First-principles data

## α-cristobalite SiO₂(101) with a single-silanol density of 4.9 nm⁻², reaction O-AlMe(OiPr)* + NH2 → O-Al(OiPr)(CH2)* + NH3 (hydrogen abstraction by a radical; following O-H* + AlMe2(OiPr) → O-AlMe(OiPr)* + CH4; the grafted Al is bonded to one O and one OH of the surface), lateral cell size 1.63 nm²
transition-state theory on RPBE//r2SCAN+rVV10 results
remark: not checked against measurements; a higher saddle may lie on the way; a lower path may exist; depends by tenths of an eV on whether the radical is hydrogen-bonded; depends on whether the radical takes a hydrogen bond
log10 of the rate constant (s⁻¹) for reaction from the adsorbed state at 100 °C: 7.7
log10 of the rate constant (s⁻¹) for reaction from the adsorbed state at 200 °C: 9.0

## β-Si3N4(0001) with 6.0 NH2 and 6.0 NH per nm², reaction N-H* + Y(MeCp)3 → N-Y(MeCp)2* + MeCpH (first ligand exchange), 1.50 nm² cell
transition-state theory on HSE06-D3(BJ)//r2SCAN+rVV10 with a ωB97M-V cluster correction results
remark: r2SCAN+rVV10 missed its lab check on barriers
log10 of the rate constant (s⁻¹) for reaction from the adsorbed state at 100 °C: -12.9
log10 of the rate constant (s⁻¹) for reaction from the adsorbed state at 200 °C: -7.6
log10 of the rate constant (s⁻¹) for reaction from the adsorbed state at 300 °C: -4.1
log10 of the rate constant (s⁻¹) for reaction from the adsorbed state at 400 °C: -1.7